## underdense amorphous InGaZnO4 of density 5.24 g/cm³, O atom (bonded to 2 Ga and 1 Zn; 3.50 Å from the defect) at an O vacancy holding one H (charge -1; as H on metal; the missing O was bonded to 1 In and 2 Zn; nearest metals Zn at 1.9 Å, In at 2.4 Å, Zn at 2.8 Å, Ga at 3.2 Å and Ga at 3.4 Å)
HSE06 on r2SCAN geometries results
remark: such values missed their lab check; a learned potential made the glass; metals trap two of the electrons, and in HSE06 such forms are almost never as stable as charge +1
oxygen-17 quadrupolar coupling C_Q: 6.11 MHz

## HfZrO4 (#4), P_i, alloy with an ordered atomic arrangement
DD-RSH-CAM results
remark: a lower state may be missing; an unsure finite-size correction; this method missed its lab check
charge-state transition level (5+/3+) referenced to the VBM: 3.47 eV
charge-state transition level (5+/3+) under the CBM: 3.27 eV

## gas-phase reaction CH3CH2SH + Si(O)(OSiH3)3 → CH2CH2SH + Si(OH)(OSiH3)3, second reactant: a molecular model of a non-bridging oxygen, which is an Si-O radical; surface modeled: silica
transition-state theory with Eckart tunneling on ωB97M-V//ωB97X-D3(BJ) results
remark: not checked against measurements; overstated, as the saddle lies below the reactants
log10 of the bimolecular rate constant in cm³/(molecule·s) at 100 °C (high-pressure limit): -15.1
log10 of the bimolecular rate constant in cm³/(molecule·s) at 200 °C (high-pressure limit): -15.5
log10 of the bimolecular rate constant in cm³/(molecule·s) at 300 °C (high-pressure limit): -15.7
log10 of the bimolecular rate constant in cm³/(molecule·s) at 400 °C (high-pressure limit): -15.8

## CH3C(O)NC* on Cu(111)
optB88-vdW//rev-vdW-DF2 results
remark: the same calculation in rev-vdW-DF2 missed its lab check
ΔE_f [CH4(g)/NH3(g)/H2O(g)/H2(g) reference]: 4.72 eV